We ran r2SCAN+rVV10 on the reaction N-Zr(NEtMe)3* + N2H4 → N-Zr(NEtMe)2(NHNH2)* + HNEtMe (co-reactant's ligand exchange; following N-H* + Zr(NEtMe)4 → N-Zr(NEtMe)3* + HNEtMe; the grafted Zr is bonded to one NH and one NH2 of the surface) on β-Si3N4(0001) terminated with 6.0 NH2 and 6.0 NH groups per nm² (1.50 nm² supercell) and found that its length of the new Zr-N bond in the product is 2.10 Å. When the gas-phase dissociative electron attachment e⁻ + MnCp(CO)2(OH2) → MnCp(CO)2⁻ + H2O is calculated with ωB97M-V//ωB97X-D3(BJ) (remark: not checked against measurements; the double hybrid and the other functionals disagree), the thermochemical threshold energy at 0 K is -0.65 eV. We ran binary-encounter-Bethe (BEB) theory on G0W0 levels//ωB97X-D3(BJ) on gaseous CoEt(CO)4 (name: tetracarbonyl(ethyl)cobalt) (remark: not checked against measurements) and found that its total electron-impact ionization cross section at 70 eV is 21.0 Å², its total electron-impact ionization cross section at 100 eV is 21.6 Å², its total electron-impact ionization cross section at 200 eV is 18.7 Å², its total electron-impact ionization cross section at 500 eV is 11.9 Å² and its total electron-impact ionization cross section at 1000 eV is 7.44 Å². When a Ga atom (bonded to 4 O; 2.90 Å from the defect) at interstitial H (charge -1; as a hydroxyl; nearest metals Ga at 2.5 Å, In at 2.7 Å, Ga at 2.7 Å, Ga at 2.9 Å and Ga at 2.9 Å) in a-In-Ga-O (cation ratio In:Ga = 1:5) is calculated with r2SCAN (remark: not checked against measurements; a learned potential made the glass; metals trap two of the electrons, and in HSE06 such forms are almost never as stable as charge +1; without the cell's charged background, about 0.2 eV higher per unit of positive charge; with the core hole its sign may differ), the initial-state Ga 1s binding-energy shift (relative to its element's mean in the defect-free film) is 0.12 eV and the initial-state Ga 1s binding-energy shift (relative to the same atom without the defect) is 0.08 eV.